Calculated properties

Task: estimate the GGA-PBE result for a sheet of NbSSe (remark: doubtful).
Answer: E_vac − E_F 5.84 eV

Q: What does GGA-PBEsol give for a two-dimensional structure of Fe₂S₂Se (remark: not the ground state)?
A: The E_vac − E_F is 5.14 eV.

Q: What does DFT-LDA give for a two-dimensional structure of WZrTiS₆?
A: The E_vac − E_F is 5.76 eV.

Task: estimate the GGA-PBEsol result for a two-dimensional structure of VOBr (vanadium(III) oxide bromide) (uniaxial strain ε_xx = +4%, x ∥ shortest lattice vector).
Answer: E_vac − E_F 4.96 eV